compound; symmetry; theory; result
CeNiSn; P63/mmc; DFT-r2SCAN; "elastic constant C11 133 GPa; elastic constant C12 86.7 GPa; elastic constant C13 56.0 GPa; elastic constant C33 66.9 GPa; elastic constant C44 44.2 GPa"
monoclinic HfTiTe4; P2/m; r²SCAN+rVV10; "shear modulus G 20.3 GPa; E 49.2 GPa; Poisson's ratio ν 0.21; ρ_calc 7.02 g/cc; hydrostatic bulk modulus 25.9 GPa; A^U 1.4"
cubic Rb2TiAt6; Fm-3m; r²SCAN+rVV10; "4p orbital population per Rb atom (occupied states) 6.0; centroid of the occupied Rb 4p PDOS (E_VBM = 0) -11.00 eV; 3d orbital population per Ti atom (occupied states) 2.6; centroid of the occupied Ti 3d PDOS (E_VBM = 0) -2.38 eV; 6p orbital population per At atom (occupied states) 5.4; centroid of the occupied At 6p PDOS (E_VBM = 0) -1.83 eV"
orthorhombic Sc6Ni2Si; Immm; DFT-r2SCAN; "bare plasma frequency ω_pl 1.47 eV; RMS Fermi velocity 1.61 ×10⁵ m/s; figure of merit ρ_0λ 40.6 ×10⁻¹⁶ Ω m²; smallest principal plasma frequency 1.38 eV; maximum Drude plasma frequency 1.52 eV; figure of merit ρλ along the optimal transport axis 38.6 ×10⁻¹⁶ Ω m²"
PbPtBr6; C2/c; r²SCAN+rVV10; "⟨q_Bader⟩(Pb) 1.24 e; ⟨q_Bader⟩(Pt) 0.65 e; ⟨q_Bader⟩(Br) -0.31 e"
AgCrO3F; C2/m; DFT-r2SCAN; "in-plane effective electron mass m*_e,∥ 7.8 m_e; m_e* (DOS) 5.3 m_e; CB effective density of states at 300 K 3.1e+20 cm^-3; splitting between the lowest and second-lowest conduction bands 0.01 eV; hole effective mass 3.8 m_e; in-plane hole effective mass m*_h,∥ 2.7 m_e"
tetragonal GaZrSe; P4/nmm; DFT-HSE06; theoretical bandgap energy 0.00 eV
orthorhombic LaZn3P3; Pnma; DFT-r2SCAN; "EFG V_zz (La) 6.51 ×10²¹ V/m²; EFG asymmetry parameter η at the La site 0.64; magnitude of C_Q(La) 32.4 MHz; position of the highest-frequency peak in the lanthanum NQR spectrum 6.65 MHz"